First-principles data

Calculations on C24H15F6O8PTe8 (P-1) with rVV10 yield a density ρ of 3.243 g/cm³, an average nearest-neighbour interatomic distance of 1.376 Å, a lattice parameter a of 7.667 Å, a lattice parameter b of 10.20 Å, a cell length c of 11.39 Å and an average Te-site bond length (2 nearest neighbors) of 2.115 Å.
Calculations on MnPt$_{5}$Sb (P4/mmm, #123) with PBEsol yield a density ρ of 16.58 g/cm³, an average nearest-neighbour interatomic distance of 2.708 Å, a lattice parameter a of 3.905 Å, a cell length c of 7.567 Å and an avg. 1NN shell distance (Pt site) of 2.743 Å.
Calculations on Cr$_{7}$Ru (I4/mmm, #139) with r²SCAN (remark: doubtful) yield a density ρ of 7.378 g/cm³, an average nearest-neighbour interatomic distance of 2.564 Å, a lattice parameter a of 4.195 Å, a cell length c of 11.90 Å and an avg. 1NN shell distance (Cr site) of 2.640 Å.
With r²SCAN, we obtain for Y$_{6}$Al$_{3}$O$_{2}$ (I4/mmm, #139) a density ρ of 4.154 g/cm³, an average nearest-neighbour interatomic distance of 2.544 Å, a lattice parameter a of 4.648 Å, a cell length c of 23.92 Å and an avg. 1NN shell distance (Al site) of 3.181 Å.
Calculations on TaNbRu$_{3}$ (Cmmm, #65) with r²SCAN yield a density ρ of 12.24 g/cm³, an average nearest-neighbour interatomic distance of 2.623 Å, a lattice parameter a of 4.491 Å, a lattice parameter b of 15.53 Å and a cell length c of 4.490 Å.
With r²SCAN, we obtain for HfGeO$_{4}$ (Cm, #8) a density ρ of 6.870 g/cm³, an average nearest-neighbour interatomic distance of 1.855 Å, a lattice parameter a of 12.27 Å, a lattice parameter b of 3.791 Å, a cell length c of 6.841 Å and a lattice parameter β (conventional cell) of 106.7 °.
With HSE06+D3, we obtain for C3H5AuFN (P21/m, monoclinic) a density ρ of 3.651 g/cm³, an average nearest-neighbour interatomic distance of 1.254 Å, a lattice parameter a of 4.362 Å, a lattice parameter b of 6.122 Å, a cell length c of 9.235 Å and a lattice parameter β (conventional cell) of 91.05 °.
Calculations on ZnRhCl6 (R-3) with PBEsol yield a density ρ of 3.940 g/cm³, an average nearest-neighbour interatomic distance of 2.329 Å, a lattice parameter a of 5.918 Å, a cell length c of 15.88 Å and an average Cl-site bond length (2 nearest neighbors) of 2.378 Å.
Calculations on C$_{3}$H$_{7}$PO$_{2}$ (P$\bar{1}$, #2) with r²SCAN+D3(BJ) yield a density ρ of 1.337 g/cm³, an average nearest-neighbour interatomic distance of 1.202 Å, a lattice parameter a of 5.683 Å, a lattice parameter b of 6.597 Å, a cell length c of 7.703 Å and an average P-site bond length (2 nearest neighbors) of 1.414 Å.
Calculations on CeIr3B (Pm-3m) (-1.6% biaxial strain in the (001) plane) with PBEsol yield a density ρ of 16.35 g/cm³, an average nearest-neighbour interatomic distance of 2.262 Å, a shortest B–X distance (X in the first shell) of 2.077 Å, a maximum first-shell bond length around boron of 2.141 Å and a lattice strain Δd/d$_{0}$ of the (001) planes of 1.431 %.
With r²SCAN+D3(BJ), we obtain for KSbCl$_{4}$ (C2/m, #12) a density ρ of 2.851 g/cm³, an average nearest-neighbour interatomic distance of 2.728 Å, a lattice parameter a of 11.19 Å, a lattice parameter b of 4.135 Å, a cell length c of 7.941 Å and a lattice parameter β (conventional cell) of 106.4 °.
Calculations on TlGeTe$_{3}$ (P2$_{1}$/m, #11) (at 2 GPa) with r²SCAN (remark: doubtful: the cells may differ in a second way, such as a distortion that only some of them made, so their differences needn't come from the stated change) yield a density ρ of 7.438 g/cm³, an average nearest-neighbour interatomic distance of 2.986 Å, a shortest Te–X distance (X in the first shell) of 2.847 Å, a maximum first-shell bond length around tellurium of 3.608 Å and a volume strain ε$_{V}$ of -7.382 %.
Calculations on CaMgZn$_{2}$Se$_{4}$ (P1, #1) with HSE06 yield a density ρ of 3.888 g/cm³, an average nearest-neighbour interatomic distance of 2.514 Å, a lattice parameter a of 7.983 Å, a lattice parameter b of 8.033 Å and a cell length c of 8.684 Å.
Calculations on CaPdSn$_{4}$ (Cmcm, #63) with r²SCAN yield a density ρ of 6.866 g/cm³, an average nearest-neighbour interatomic distance of 2.891 Å, a lattice parameter a of 4.475 Å, a lattice parameter b of 17.77 Å, a cell length c of 7.559 Å and an avg. 1NN shell distance (Sn site) of 3.209 Å.
With r²SCAN, we obtain for Be2SnGeBi4 (I-4) a density ρ of 7.353 g/cm³, an average nearest-neighbour interatomic distance of 2.605 Å, a lattice parameter a of 6.159 Å, a cell length c of 12.45 Å and an average Bi-site bond length (4 nearest neighbors) of 2.686 Å.
Calculations on Co$_{2}$Pd$_{3}$Pt$_{3}$ (Fmmm, #69) with r²SCAN (remark: not the ground state) yield a density ρ of 14.83 g/cm³, an average nearest-neighbour interatomic distance of 2.709 Å, a lattice parameter a of 7.653 Å, a lattice parameter b of 7.670 Å, a cell length c of 7.802 Å and an average Co-site bond length (12 nearest neighbors) of 2.725 Å.
Calculations on In$_{7}$GaP$_{5}$Sb$_{3}$ (R3m, #160) with r²SCAN yield a density ρ of 5.100 g/cm³, an average nearest-neighbour interatomic distance of 2.572 Å, a lattice parameter a of 4.307 Å, a cell length c of 84.75 Å and an average P-site bond length (4 nearest neighbors) of 2.587 Å.
Calculations on Na$_{2}$CdPb (Cmcm, #63) with PBEsol yield a density ρ of 5.405 g/cm³, an average nearest-neighbour interatomic distance of 3.086 Å, a lattice parameter a of 9.666 Å, a lattice parameter b of 7.956 Å, a cell length c of 5.842 Å and an average Na-site bond length (15 nearest neighbors) of 3.626 Å.
With PBEsol, we obtain for Fe$_{2}$Co$_{3}$MnNi$_{2}$ (Cmmm, #65) (remark: not the ground state) a density ρ of 9.133 g/cm³, an average nearest-neighbour interatomic distance of 2.447 Å, a lattice parameter a of 6.969 Å, a lattice parameter b of 6.981 Å, a cell length c of 3.444 Å and an average Mn-site bond length (12 nearest neighbors) of 2.459 Å.
With PBEsol, we obtain for La (I4/mmm, #139) a density ρ of 6.793 g/cm³, an average nearest-neighbour interatomic distance of 3.557 Å, a lattice parameter a of 4.327 Å, a cell length c of 3.628 Å and an average La-site bond length (8 nearest neighbors) of 3.557 Å. When La (hexagonal, P63/mmc) is measured, the density is 6.19 g/cm³ (298 K).
With r²SCAN, we obtain for Zr$_{6}$O$_{2}$N (P$\bar{3}$1m, #162) a density ρ of 6.756 g/cm³, an average nearest-neighbour interatomic distance of 2.292 Å, a lattice parameter a of 5.699 Å, a cell length c of 5.184 Å and an average O-site bond length (6 nearest neighbors) of 2.315 Å.
With r²SCAN, we obtain for Pt$_{2}$Ni$_{3}$AgAl$_{6}$ (Amm2, #38) a density ρ of 8.681 g/cm³, an average nearest-neighbour interatomic distance of 2.537 Å, a lattice parameter a of 2.925 Å, a lattice parameter b of 6.130 Å, a cell length c of 17.84 Å and an average Ag-site bond length (14 nearest neighbors) of 2.811 Å.
With r²SCAN, we obtain for CrAs$_{2}$ (Pnnm, #58) (remark: not the ground state) a density ρ of 6.081 g/cm³, an average nearest-neighbour interatomic distance of 2.457 Å, a lattice parameter a of 5.366 Å, a lattice parameter b of 6.332 Å, a cell length c of 3.245 Å and a smallest separation between any chromium atom and another atom of 2.528 Å.
With r²SCAN, we obtain for YRhC (P4$_{2}$/mmc, #131) a density ρ of 6.856 g/cm³, an average nearest-neighbour interatomic distance of 2.123 Å, a lattice parameter a of 3.819 Å, a cell length c of 6.770 Å and an average Rh-site bond length (2 nearest neighbors) of 1.909 Å.
With r²SCAN, we obtain for AlB2-type CrB2 (P6/mmm) a density ρ of 5.178 g/cm³, an average nearest-neighbour interatomic distance of 1.917 Å, a lattice parameter a of 2.984 Å, a cell length c of 3.061 Å and an average Cr-site bond length (12 nearest neighbors) of 2.305 Å. Measurements on CrB2 (P6/mmm) find a density of 5.2 g/cm³ (ceramic, bulk density) and a = 2.969, c = 3.066 Å (θ, AlB2 type).
Calculations on CuV4AlTe8 (P-42m) with PBEsol yield a density ρ of 5.375 g/cm³, an average nearest-neighbour interatomic distance of 2.591 Å, a lattice parameter a of 5.876 Å, a cell length c of 11.77 Å and an average V-site bond length (4 nearest neighbors) of 2.603 Å.
Calculations on Ta4Mo3 (P6/mmm) with r²SCAN yield a density ρ of 13.77 g/cm³, an average nearest-neighbour interatomic distance of 2.691 Å, a lattice parameter a of 5.143 Å, a cell length c of 5.328 Å and an average Mo-site bond length (4 nearest neighbors) of 2.571 Å.
Calculations on CoAg3C6N6 (P-31m) with r²SCAN yield a density ρ of 3.190 g/cm³ and an average nearest-neighbour interatomic distance of 1.368 Å.
Calculations on MnFe$_{11}$Ir$_{4}$ (Pm$\bar{3}$m, #221) (-1.6% biaxial strain in the (001) plane) with r²SCAN yield a density ρ of 11.74 g/cm³, an average nearest-neighbour interatomic distance of 2.535 Å, a shortest Ir–X distance (X in the first shell) of 2.521 Å, a maximum first-shell bond length around iridium of 2.558 Å and a lattice strain Δd/d$_{0}$ of the (001) planes of 2.153 %.
Calculations on Ta6MoW4Cu (Imm2) with r²SCAN yield a density ρ of 16.57 g/cm³, an average nearest-neighbour interatomic distance of 2.767 Å, a lattice parameter a of 4.525 Å, a lattice parameter b of 6.422 Å, a cell length c of 13.66 Å and an average Cu-site bond length (8 nearest neighbors) of 2.791 Å.
Calculations on Sr$_{2}$ZrPbO$_{6}$ (I4/m, #87) with r²SCAN yield a density ρ of 6.619 g/cm³, an average nearest-neighbour interatomic distance of 2.194 Å, a lattice parameter a of 5.818 Å, a cell length c of 8.444 Å and an average Pb-site bond length (6 nearest neighbors) of 2.153 Å.
With r²SCAN, we obtain for Zr3Ta5N8 (Amm2) a density ρ of 12.09 g/cm³, an average nearest-neighbour interatomic distance of 2.217 Å, a lattice parameter a of 5.558 Å, a lattice parameter b of 6.065 Å, a cell length c of 10.51 Å and an average Zr-site bond length (6 nearest neighbors) of 2.251 Å.